{"formula": "ordered WSe₁.₂₅Te₀.₇₅", "sg": "P3m1", "case": "[11̄00] axis strained by -1.5%, remaining dimensions unchanged", "xc": "DFT-LDA", "remark": "doubtful", "hole effective mass mh* harmonically averaged over directions [m_e]": 1.060}